Calculated properties

When a Na$_2$Se$_2$O$_7$(101) slab [Fdd2] is calculated with r2SCAN, the E$_{surf}$ is 0.30 J m⁻².
We ran r²SCAN+rVV10 on NiBTe$_3$ [Pnnm] and found that its largest atomic magnetic moment is 0.68 Bohr magnetons, its J$_s$ is 0.00 T, its abs(P(E$_F$)) is 0.00 % and its ferromagnetic stabilization energy relative to the lowest competing magnetic order is -23 meV per magnetic atom.
We ran r2SCAN on BaGeO$_2$ [P$\bar{1}$] and found that its cell volume per atom is 18.4 A^3/atom.
When CoGaAl [I4/mmm] is calculated with r2SCAN, the net spin moment is 0.00 Bohr magnetons per atom.
We ran HSE06+D3 on ZrN$_2$O$_5$ [P$\bar{1}$] and found that its cell volume per atom is 15.0 A^3/atom.
We ran r²SCAN+rVV10 on Bi$_2$SO$_5$ [P2/c] and found that its computed minimum direct energy gap is 1.96 eV.
We ran r²SCAN+rVV10 on Ag2Nb2S5 [P21/m] and found that its formation energy from the elements is -0.85 eV per atom.
When In$_2$C [P2/m] is calculated with r2SCAN, the D$_{calc}$ is 6.28 g/cm3, the atomization energy per atom is 4.12 eV per atom and the DOS at E$_F$ is 0.31 per eV per atom.
When V$_5$WO$_{15}$ [Cm] is calculated with SCAN, the formation energy from the elements is -2.45 eV per atom.
When Sr3Ca2O5 [P63/mmc] is calculated with r2SCAN, the computed minimum direct energy gap is 4.05 eV.
When Be$_2$B$_2$O$_5$ [P2$_1$] is calculated with r2SCAN, the D$_{calc}$ is 3.11 g/cm3, the energy relative to competing phases is 32 meV per atom and the atomization energy per atom is 6.49 eV per atom.
We ran r²SCAN+U on TiRuOsO$_6$ [P4$_2$nm] and found that its D$_{calc}$ is 7.54 g/cm3, its energy relative to competing phases is 46 meV per atom and its DOS at E$_F$ is 0.20 per eV per atom.
We ran HSE06 on CuGePSe [R3m] and found that its computed band gap E$_g$ is 0.00 eV.
When FrWCl$_7$ [P$\bar{1}$] is calculated with r2SCAN, the D$_{calc}$ is 3.99 g/cm3 and the energy relative to competing phases is 19 meV per atom.
When Zr(HPO4)F2 [P-1] is calculated with HSE06, the computed band gap E$_g$ is 6.58 eV.
Experiment gives Y2Zr2O7 (Fm-3m) a formation enthalpy of -985.18 kcal/mol (298 K). When Y$_2$Zr$_2$O$_7$ [P$\bar{1}$] is calculated with r²SCANh, the formation energy from the elements is -3.82 eV per atom.